1. MoCu2Zn6Sn7As16 (P-4): r2SCAN+rVV10 ΔHf -0.13 eV atom⁻¹